The band of the rock of CH3 bonded to Al (the higher in wavenumber of 2 such; 3 modes per cell) at the reacting site after the step O-SiMe3* + [AlMe2(OiPr)]2 → O-Al2Me3(OiPr)2* + SiMe4 (earlier: SiMe3(NMe2) binds at O-H and loses NMe2 as HNMe2) on α-cristobalite SiO2(101) with 4.9 single silanols per nm² (1.6 nm² cell) was studied in rev-vdW-DF2 (remark: not checked against measurements; the product may have lower forms; less sure, as it couples to atoms that were held), where its infrared intensity (per cell, field normal to the surface) equals 100 km/mol.